Simulation summary

[r2SCAN+U] YFe2O5 [Cmc2_1]: calculated E_g = 0.82 eV
[r2SCAN] TlCuGaO4 [P2_1/m] (remark: the magnetic order is undecided): max. atomic moment = 0.65 Bohr magnetons, saturation magnetisation μ_0M_s = 0.00 T, energy gain of the FM state over the most stable alternative spin configuration = -3 meV per magnetic atom